First-principles data

1. Ag3C2O6 [P-1]: r2SCAN+rVV10 Bader partial charge averaged over Ag sites 0.78 e, Bader partial charge averaged over C sites 2.35 e, Bader partial charge averaged over O sites -1.18 e
2. C13H5Cl4N2S [P-1]: r2SCAN+rVV10 Bader partial charge averaged over C sites 0.16 e, Bader partial charge averaged over H sites 0.07 e, Bader partial charge averaged over N sites -1.30 e, Bader partial charge averaged over S sites 0.95 e, Bader partial charge averaged over Cl sites -0.18 e
3. MnPd14V [P4/mmm]: r²SCAN Bader partial charge averaged over V sites 1.31 e, Bader partial charge averaged over Mn sites 0.98 e, Bader partial charge averaged over Pd sites -0.16 e
4. LaNi5In7 [Imm2]: r²SCAN Bader partial charge averaged over La sites 1.36 e, Bader partial charge averaged over Ni sites -0.37 e, Bader partial charge averaged over In sites 0.07 e
5. CoSc2Sn6 [Cmmm]: r²SCAN Bader partial charge averaged over Sc sites 1.44 e, Bader partial charge averaged over Co sites -0.51 e, Bader partial charge averaged over Sn sites -0.39 e
6. Rb3Mg2Br2Cl5 [I4/mmm]: r2SCAN+rVV10 Bader partial charge averaged over Rb sites 0.86 e, Bader partial charge averaged over Mg sites 1.74 e, Bader partial charge averaged over Br sites -0.84 e, Bader partial charge averaged over Cl sites -0.88 e
7. Ba2CrNbO6 [P63/mmc]: r2SCAN+U Bader partial charge averaged over Ba sites 1.59 e, Bader partial charge averaged over Cr sites 1.82 e, Bader partial charge averaged over Nb sites 2.82 e, Bader partial charge averaged over O sites -1.31 e
8. GeLaPd [P-6m2]: r²SCAN Bader partial charge averaged over La sites 1.58 e, Bader partial charge averaged over Pd sites -0.90 e, Bader partial charge averaged over Ge sites -0.67 e
9. Ru6SnTa5 [P2/m]: r²SCAN Bader partial charge averaged over Ta sites 1.23 e, Bader partial charge averaged over Ru sites -1.10 e, Bader partial charge averaged over Sn sites 0.41 e
10. potassium hexafluoroiridate(V) (KIrF6) [R-3]: r²SCAN Bader partial charge averaged over K sites 0.93 e, Bader partial charge averaged over Ir sites 2.51 e, Bader partial charge averaged over F sites -0.57 e
11. Cu2C3S3 [P-1]: r²SCAN Bader partial charge averaged over Cu sites 0.58 e, Bader partial charge averaged over C sites -0.11 e, Bader partial charge averaged over S sites -0.28 e
12. C2H5CuINS [P31c]: r2SCAN+rVV10 Bader partial charge averaged over N sites -1.29 e, Bader partial charge averaged over H sites 0.23 e, Bader partial charge averaged over Cu sites 0.47 e, Bader partial charge averaged over C sites 0.19 e, Bader partial charge averaged over S sites -0.13 e, Bader partial charge averaged over I sites -0.56 e
13. Fe3Si2Zr [C2/m]: r²SCAN Bader partial charge averaged over Zr sites 1.62 e, Bader partial charge averaged over Fe sites -0.15 e, Bader partial charge averaged over Si sites -0.58 e
14. Sr2Ca5Sn3N2 [Cmmm]: r²SCAN Bader partial charge averaged over Sr sites 1.32 e, Bader partial charge averaged over Ca sites 1.35 e, Bader partial charge averaged over Sn sites -1.78 e, Bader partial charge averaged over N sites -2.05 e
15. SrMgBiF [P4/nmm]: r2SCAN+rVV10 Bader partial charge averaged over Sr sites 1.60 e, Bader partial charge averaged over Mg sites 1.52 e, Bader partial charge averaged over Bi sites -2.23 e, Bader partial charge averaged over F sites -0.90 e
16. Sc4Ir3Zn [R-3m]: r²SCAN Bader partial charge averaged over Sc sites 1.60 e, Bader partial charge averaged over Ir sites -1.95 e, Bader partial charge averaged over Zn sites -0.53 e